First-principles data

According to HSE06 hybrid DFT, Pd on B's site in Al7BN8 [Cm] (an ordered alloy) has a distance from the Pd atom to its nearest neighbour, N (charge -2) of 2.17 Å, a displacement of the Pd atom from the lattice site (charge -2) of 0.22 Å, a distance from the Pd atom to its nearest neighbour, N (charge -3) of 2.28 Å and a displacement of the Pd atom from the lattice site (charge -3) of 0.30 Å.